{"formula": "Sc2TaGaC2", "sg": "P63/mmc", "xc": "r2SCAN", "density [g/cm³]": 6.93, "energy above competing phases [meV/atom]": -1, "cohesive energy [eV/atom]": 6.47, "states at Fermi level [per eV per atom]": 0.29}
{"formula": "Hf3SiO8", "sg": "P-43m", "xc": "r2SCAN+rVV10", "bulk modulus [GPa]": 258}
{"formula": "Sc4AsTe4", "sg": "I4/m", "xc": "r2SCAN", "energy of formation [eV per atom]": -1.38}
{"formula": "TaMo2SnN", "sg": "P4/nmm", "xc": "r2SCAN", "net moment [μB per atom]": 0.00}
{"formula": "ScIn3O6", "sg": "R-3", "case": "hydrogen at an interstitial site", "xc": "a hydrogen-like model (on r2SCAN's band mass)", "remark": "a hydrogen-like estimate", "defect's donor level, below the conduction-band bottom [eV]": 0.02, "defect's deepest level, from the nearer band edge [eV]": 0.02}
{"formula": "Ti2N", "sg": "Fd-3m", "xc": "r2SCAN", "net moment [μB per atom]": 0.00}
{"formula": "LiHf2ZrRu2Ir3Al2Si", "sg": "Imm2", "xc": "r2SCAN", "shear modulus [GPa]": 108, "Young's modulus [GPa]": 275}
{"formula": "Ba2Nd2Fe4O11", "sg": "Cmmm", "xc": "r2SCAN+U", "shear modulus [GPa]": 84, "Young's modulus [GPa]": 214}